NaTl2SbO6 (space group R3) by r²SCAN shifted to the HSE06 gap -> refractive index n (λ → ∞) 2.17, electronic dielectric constant 4.73, refractive index at 589 nm 2.35, optical anisotropy Δn in the long-wavelength limit 0.088, double refraction for 589 nm light 0.070, optical absorption edge at 1 μm⁻¹ (direct transitions only) 2.37 eV
BaYAuSeS2 (space group Cmcm) by r²SCAN+rVV10 shifted to the HSE06 gap -> refractive index n (λ → ∞) 2.58, electronic dielectric constant 6.68, refractive index at 589 nm 2.79, optical anisotropy Δn in the long-wavelength limit 0.065, double refraction for 589 nm light 0.094, optical absorption edge at 1 μm⁻¹ (direct transitions only) 2.47 eV
ordered Ga1.75Al0.25O3 (space group P-1) by r²SCAN shifted to the HSE06 gap -> refractive index n (λ → ∞) 1.84, electronic dielectric constant 3.39, refractive index at 589 nm 1.87, optical anisotropy Δn in the long-wavelength limit 0.022, double refraction for 589 nm light 0.020, V_d 46
silver tetraiodozincate (space group I-42m) by r²SCAN shifted to the HSE06 gap + SOC -> refractive index n (λ → ∞) 2.12, electronic dielectric constant 4.50, refractive index at 589 nm 2.22, optical anisotropy Δn in the long-wavelength limit 0.001, double refraction for 589 nm light 0.002, V_d 15
BaCa2Se3 (space group P-3m1) by r²SCAN+rVV10 shifted to the HSE06 gap -> refractive index n (λ → ∞) 2.24, electronic dielectric constant 5.03, refractive index at 589 nm 2.36, optical anisotropy Δn in the long-wavelength limit 0.015, double refraction for 589 nm light 0.023, V_d 13
BaGeS3 (space group C2/m) by r²SCAN+rVV10 shifted to the HSE06 gap -> refractive index n (λ → ∞) 2.27, electronic dielectric constant 5.14, refractive index at 589 nm 2.37, optical anisotropy Δn in the long-wavelength limit 0.141, double refraction for 589 nm light 0.162, V_d 17
SrPd2F6 (space group C2/m) by r²SCAN+rVV10 shifted to the HSE06 gap -> refractive index n (λ → ∞) 1.81, electronic dielectric constant 3.28, refractive index at 589 nm 1.95, optical anisotropy Δn in the long-wavelength limit 0.489, double refraction for 589 nm light 0.713, optical absorption edge at 1 μm⁻¹ (direct transitions only) 2.77 eV
C16H15AgN4O3S (space group P-1) by r²SCAN+rVV10 shifted to the HSE06 gap -> refractive index n (λ → ∞) 1.77, electronic dielectric constant 3.14, refractive index at 589 nm 1.83, optical anisotropy Δn in the long-wavelength limit 0.142, double refraction for 589 nm light 0.179, V_d 17
KBaPdF6 (space group Cm) by r²SCAN shifted to the HSE06 gap -> refractive index n (λ → ∞) 1.66, electronic dielectric constant 2.74, refractive index at 589 nm 1.69, optical anisotropy Δn in the long-wavelength limit 0.067, double refraction for 589 nm light 0.079, V_d 28
Rb2AgAmBr6 (space group C2/m) by r²SCAN+rVV10 shifted to the HSE06 gap -> refractive index n (λ → ∞) 1.90, electronic dielectric constant 3.59, refractive index at 589 nm 2.35, optical anisotropy Δn in the long-wavelength limit 0.141, double refraction for 589 nm light 0.734, optical absorption edge at 1 μm⁻¹ (direct transitions only) 1.99 eV
NaPb2LaCl8 (space group P2/m) by r²SCAN shifted to the HSE06 gap + SOC -> refractive index n (λ → ∞) 1.89, electronic dielectric constant 3.55, refractive index at 589 nm 1.94, optical anisotropy Δn in the long-wavelength limit 0.049, double refraction for 589 nm light 0.053, V_d 21
Th6IrCl15 (space group Im-3m) by r²SCAN+rVV10 shifted to the HSE06 gap -> refractive index n (λ → ∞) 2.17, electronic dielectric constant 4.72, refractive index at 589 nm 2.71, optical absorption edge at 1 μm⁻¹ (direct transitions only) 1.95 eV, computed absorption edge offset above E_g 0.21 eV, optical absorption edge at 10 μm⁻¹ (direct transitions only) 2.08 eV
K2GaSbBr6 (space group R3) by r²SCAN shifted to the HSE06 gap + SOC -> refractive index n (λ → ∞) 2.37, electronic dielectric constant 5.63, refractive index at 589 nm 2.91, optical anisotropy Δn in the long-wavelength limit 0.028, double refraction for 589 nm light 0.027, optical absorption edge at 1 μm⁻¹ (direct transitions only) 1.25 eV
TlBiW2O8 (space group C2/c) by r²SCAN shifted to the HSE06 gap -> refractive index n (λ → ∞) 2.33, electronic dielectric constant 5.43, refractive index at 589 nm 2.42, optical anisotropy Δn in the long-wavelength limit 0.090, double refraction for 589 nm light 0.103, V_d 20
C8H4Cu2IN5 (space group C2/c) by r²SCAN+rVV10 shifted to the HSE06 gap -> refractive index n (λ → ∞) 2.06, electronic dielectric constant 4.22, refractive index at 589 nm 2.19, optical anisotropy Δn in the long-wavelength limit 0.204, double refraction for 589 nm light 0.241, optical absorption edge at 1 μm⁻¹ (direct transitions only) 2.61 eV
Cs5NpS6 (space group C2/m) by r²SCAN shifted to the HSE06 gap + SOC -> refractive index n (λ → ∞) 2.16, electronic dielectric constant 4.65, refractive index at 589 nm 2.21, optical anisotropy Δn in the long-wavelength limit 0.023, double refraction for 589 nm light 0.046, optical absorption edge at 1 μm⁻¹ (direct transitions only) 1.74 eV